{"compound": "AgVF₇", "space_group": "P2₁/m", "method": "r²SCAN+U", "crystallographic density Dx [g/cm^3]": 3.54, "E_compound − E_competing phases [meV atom⁻¹]": 14}
{"compound": "RbNb₃O₂N₄", "space_group": "Immm", "method": "r²SCAN+rVV10", "crystallographic density Dx [g/cm^3]": 4.95, "E_compound − E_competing phases [meV atom⁻¹]": 36, "E_coh [eV/atom]": 6.23}